First-principles data

PBEsol+DMFT gives orthorhombic CrFeCoGaC (space group Pmmm) a maximum PM-phase persistent d-shell moment of 1.214 Bohr magnetons, a maximum equal-time d-shell moment of 2.212 Bohr magnetons and a quasiparticle mass enhancement of 2.514.
PBEsol+DMFT predicts that tetragonal La2PdZnAs2O2 (space group P-4m2) (+0.8% [100] uniaxial strain) has a maximum PM-phase persistent d-shell moment of 0.057 Bohr magnetons, a maximum equal-time d-shell moment of 0.769 Bohr magnetons and a quasiparticle mass enhancement of 1.022.
PBEsol+DMFT predicts that tetragonal TiZnBi (space group I4/mmm) (+5.4% shear, axes [110] and [001]) has a maximum PM-phase persistent d-shell moment of 0.347 Bohr magnetons, a maximum equal-time d-shell moment of 1.702 Bohr magnetons and a quasiparticle mass enhancement of 1.324.
PBEsol+DMFT gives Co5Al4Ge (space group P4/mmm) a maximum PM-phase persistent d-shell moment of 0.284 Bohr magnetons, a maximum equal-time d-shell moment of 1.340 Bohr magnetons and a quasiparticle mass enhancement of 1.484.
PBEsol+DMFT gives Al4CoNi (space group P2/m) a maximum PM-phase persistent d-shell moment of 0.083 Bohr magnetons, a maximum equal-time d-shell moment of 1.321 Bohr magnetons and a quasiparticle mass enhancement of 1.172.
PBEsol+DMFT gives orthorhombic TiWPtAl3 (space group Amm2) a maximum PM-phase persistent d-shell moment of 0.105 Bohr magnetons, a maximum equal-time d-shell moment of 1.603 Bohr magnetons and a quasiparticle mass enhancement of 1.077.
PBEsol+DMFT predicts that monoclinic CsVS2 (space group C2/c) (-3% [010] uniaxial strain) has a maximum PM-phase persistent d-shell moment of 0.784 Bohr magnetons, a maximum equal-time d-shell moment of 1.850 Bohr magnetons and a quasiparticle mass enhancement of 1.985.
PBEsol+DMFT gives hexagonal Hf2VC (space group P63/mmc) a maximum PM-phase persistent d-shell moment of 1.736 Bohr magnetons, a maximum equal-time d-shell moment of 2.559 Bohr magnetons and a quasiparticle mass enhancement of 2.413.